Calculated properties

We ran PBEsol+SOC on a 2D sheet of Nb₂CS₂ and found that its electronic density of states near the Fermi level (within about 0.4 eV) is 0.270 states/eV per atom. We ran DFT (PBE) on Sn substituting for In (site 3 of 3) in Ag7In3 [P3m1] (11.1% Sn) (remark: doubtful) and found that its electronic density of states near the Fermi level (within about 0.4 eV) is 0.347 states/eV per atom. When the (010) face of HfTi₂CN₂ [#44] (slab thickness = 4.3 Å) is calculated with DFT (PBE) (remark: doubtful: it includes the strain energy of another functional's geometry), the specific surface energy is 1.57 J/m². When Zr2CN [P4/mmm] is calculated with DFT (PBEsol), the bulk modulus B_0 is 254 GPa. When the (010) face of WTa₂CN₂ [#38] (slab thickness = 5.8 Å) is calculated with DFT (PBEsol), the work function φ is 4.49 eV. We ran DFT (PBEsol) on the (112̄0) face of AlGaInSb₃ [#156] (slab thickness = 8.9 Å) and found that its average nearest-neighbour interatomic distance is 2.680 Å, its geometric slab thickness excluding atomic radii is 7.650 Å and its minimum nearest-neighbour distance is 2.630 Å. When NbTaPdSe₆ [#8] is calculated with rVV10, the electronic density of states near the Fermi level (within about 0.2 eV) is 0.166 states/eV per atom. When a neutral S vacancy in 2H-TaS2 [P63/mmc] (24-atom cell) is calculated with PBE+D3(BJ), the mean outward NN displacement Δr around the defect is 0.173 Å and the largest displacement magnitude among host-lattice atoms is 0.415 Å. When the (110) face of rock-salt ZnO (slab thickness = 10.7 Å) is calculated with WC, the calculated band gap is 0.00 eV. In experiments on bulk ZnO (phase not stated), the band gap is 3.37 eV (direct, bulk, approximate). We ran LDA+SOC on a sheet of MoReS2Se2 [Cm] (2 layers) (remark: doubtful) and found that its work function φ is 4.34 eV. When Ca₃AsPO₈ [#160] is calculated with MACE-MPA-0+D3(BJ) (machine-learned potential), the volume is 12.2 A^3/atom. When In₃Al₃P₄As₂ [#8] is calculated with PET-MAD-S 1.6+D3(BJ) (machine-learned potential), the isotropic aggregate V_P is 5.349 km/s, the transverse wave speed c_T in a polycrystalline solid is 2.946 km/s and the Debye characteristic temperature from elastic data is 341.4 K. When the (110) face of rock-salt ScN (slab thickness = 7.9 Å) is calculated with AM05, the electronic density of states near the Fermi level (within about 0.2 eV) is 0.136 states/eV per atom. We ran SCAN on CoMn₃ [#221] (remark: doubtful) and found that its electronic density of states near the Fermi level (within about 0.4 eV) is 1.280 states/eV per atom. When Zn(Ga) (site 2 of 2) in Ga₂YN₃ [#156] (substitution level 1/8) is calculated with DFT (r2SCAN), the length of lattice vector a is 3.359 Å, the cell length c is 8.343 Å, the avg. dopant–NN distance (4 neighbors) is 2.074 Å and the change in average atomic volume is 0.512 %. We ran rev-vdW-DF2 on W(Hf) (next to 6 Se) in HfSeTe [#187] (substitution level 1/8) and found that its length of lattice vector a is 3.694 Å, its cell length c is 13.44 Å, its avg. dopant–NN distance (6 neighbors) is 2.598 Å and its change in average atomic volume is -3.075 %.